First-principles data

When rhombohedral Cd4Hg3S6Se (space group R3m) is calculated with PET-OMat-S+D3(BJ) (machine-learned potential), the elastic constant C44 is 13.34 GPa, the Poisson's ratio (Hill average) is 0.372, the longitudinal speed of sound in a polycrystal is 3.573 km/s, the transverse speed of sound in a polycrystal is 1.611 km/s and the elastic Debye temperature is 182.6 K.
We ran HSE06 on Ca4Hf3O10 (space group I4/mmm) and found that its density is 6.109 g/cm³, its mean distance to the nearest neighbour is 2.144 Å, its lattice constant a is 4.062 Å and its mean distance from the Hf site to its 6 nearest neighbours is 2.035 Å.
We ran r2SCAN+D3(BJ) on monoclinic C5H8N4O4 (space group Cc) and found that its electron effective mass is 4.16 electron masses.
We ran r²SCAN on orthorhombic HgCd2SSe2 (space group Imm2) and found that its electron effective mass is 0.06 electron masses.
We ran PBEsol on tetragonal Pb2CaNSb (space group P4/mmm) and found that its formation energy is -0.15 eV per atom.
We ran SCAN+rVV10 on cubic Rb3ReH6 (rubidium rhenium hydride) (space group Fm-3m) and found that its density of states within about 0.2 eV of the Fermi level is 0.596 states/eV per atom, its spin polarisation near the Fermi level is -100 % and its largest spin moment on one atom is 1.883 μB.
When orthorhombic CN2OSe2 (space group P2_12_12_1) (at 4 GPa) is calculated with rev-vdW-DF2 (remark: doubtful: the cell isn't fully relaxed), the electron effective mass is 0.95 electron masses.
We ran LDA on MoCoNi2Si5 (space group Imm2) and found that its density of states within about 0.2 eV of the Fermi level is 0.549 states/eV per atom.